[r²SCAN] coincidence interface of Cu(111) with Ta-terminated trigonal Ta2N(0001), matched at 13:9 surface cells, rotated by 13.9°, Ta2N strained by -1.2% and -1.2% (remark: not checked against measurements; an idealized interface): cleavage energy within the Cu, with the interfacial Cu layer remaining attached = 2.92 J/m2
[RPBE] coincidence interface of Cu(111) with Mo(110), matched at 10:8 surface cells, rotated by 5.3°, Mo strained by 0.3% and -1.7% (remark: not checked against measurements; an idealized interface): cleavage energy within the Cu, with the interfacial Cu layer remaining attached = 2.17 J/m2
[RPBE+D4] coincidence interface of Cu(111) with two sheets of 2H-MoS2, matched at 19:12 surface cells, rotated by 6.6°, MoS2 strained by -0.2% and -0.2% (remark: not checked against measurements; an idealized interface): cleavage energy within the Cu, with the interfacial Cu layer remaining attached = 4.47 J/m2
[r²SCAN] coincidence interface of Cu(111) with β-Si3N4(0001), matched at 9:1 surface cells, rotated by 0°, Si3N4 strained by -0.3% and -0.3% (remark: not checked against measurements; an idealized interface): cleavage energy within the Cu, with the interfacial Cu layer remaining attached = 2.68 J/m2
[r²SCAN] coincidence interface of Cu(111) with Ru(0001), matched at 13:12 surface cells, rotated by 16.1°, Ru strained by -2.7% and -2.7% (remark: not checked against measurements; an idealized interface): cleavage energy within the Cu, with the interfacial Cu layer remaining attached = 3.22 J/m2